Computed values

cubic titanium nitride (Fm3̄m, cubic) ((110)[11̄0] shear with a fixed superimposed hydrostatic pressure of 4 GPa, other stresses relaxed to their hydrostatic values, stress and strain in excess of the hydrostatic preload) was studied in DFT (r2SCAN) (remark: past the first instability in r2SCAN), where its shortest Ti–N bond length at peak stress among bonds present in the unstrained crystal equals 1.98 Å and its max. Ti-N interatomic distance at max. stress (zero-strain neighbor list) equals 2.41 Å.